Computed values

crystal & symmetry & system & functional & remark & result \\
\hline
SrAl2SiS6 & C2/c & - & r2SCAN+rVV10 & - & absolute value of eQV_zz/h at the aluminum nucleus 6.08 MHz; maximum aluminum nuclear quadrupole resonance (NQR) frequency 1.81 MHz; electric field gradient V$_{zz}$ at Si -1.91 ×10²¹ V/m²; η$_Q$(Si) 0.77 \\
NbNiRhCu & I-4m2, No. 119 & - & DFT (r2SCAN) & - & reflectivity for light of wavelength 450 nm 54 %; reflectivity for light of wavelength 550 nm 58 %; reflectivity for light of wavelength 633 nm 58 %; reflectivity for light of wavelength 650 nm 58 % \\
Re2OF8 & C2/m & - & r2SCAN+rVV10 & - & electron m* (∥ b) 9.1 mₑ; electron effective mass in a direction tilted 13 degrees from the a axis 19 mₑ; electron effective mass m$_e$* at 13° from the (001) normal 45 mₑ \\
Ni$_3$PtAl$_4$ & R3, No. 146 & - & DFT (r2SCAN) & - & unscreened Drude ħω_p 2.67 eV; lowest plasmon energy 19.79 eV; solar energy absorption of an opaque layer 46 %; VLT (10 nm film) 25 %; width of the hyperbolic frequency range 0.00 eV; average interband contribution to Im(ε) in the 800–2500 nm range 36 \\
BaPdAgSn2 & I-4m2 & 119Sn Mössbauer spectrum & DFT (r2SCAN) & - & tin isomer shift referenced to SnO$_2$ or CaSnO$_3$ 1.98 mm/s; quadrupole splitting (QS) at the Sn site -0.88 mm/s; electric field gradient V$_{zz}$ at Sn 10.6 ×10²¹ V/m²; η$_Q$(Sn) 0.06 \\
MgMo4Rh5 & P4/mmm & - & DFT (r2SCAN) & - & plasma frequency 6.19 eV; root mean square (RMS) electron velocity on the Fermi surface 6.25 ×10⁵ m/s; λ × ρ$_0$ 8.38 ×10⁻¹⁶ Ω m²; lowest free-carrier plasma energy 4.64 eV; highest plasma frequency ω$_p$ in any direction 6.83 eV; resistivity scaling figure of merit ρλ for the best axis 6.95 ×10⁻¹⁶ Ω m² \\
NaSr3Mg8 & R3m & - & DFT (r2SCAN) & - & unscreened Drude ħω_p 3.97 eV; lowest plasmon energy 9.41 eV; −ε$_1$/ε$_2$ at 633 nm 1.9; solar energy absorption of an opaque layer 22 %; VLT (10 nm film) 45 %; width of the hyperbolic frequency range 0.00 eV \\
Cs$_6$I$_3$Cl$_2$F & C2/m, No. 12 & - & r2SCAN+rVV10 & - & energy above the hull (EAH) 71 meV/atom; cohesive energy 3.14 eV per atom; mass density 3.94 g cm⁻³; formation energy with SOC -2.091 eV per atom \\
FeNi$_2$Ir & P4/mmm, No. 123 & - & DFT (r2SCAN) & - & Bader volume averaged over Fe sites 9.7 Å³; Bader volume averaged over Ni sites 10.7 Å³; Bader volume averaged over Ir sites 17.0 Å³ \\
Mn$_3$S$_4$ & Fd-3m, No. 227 & - & DFT (r2SCAN) & - & electric field gradient V$_{zz}$ at S -0.97 ×10²¹ V/m²; η$_Q$(S) 0.00; absolute value of eQV_zz/h at the sulfur nucleus 1.64 MHz; maximum sulfur nuclear quadrupole resonance (NQR) frequency 0.818 MHz \\
Rb3VO3Se & P21/m & - & DFT (r2SCAN) & - & ΔH$_f$ -2.14 eV per atom \\
CuNbO$_3$ & R-3, No. 148 & - & DFT (r2SCAN) & elastically unstable & C$_{15}$ -11.9 GPa \\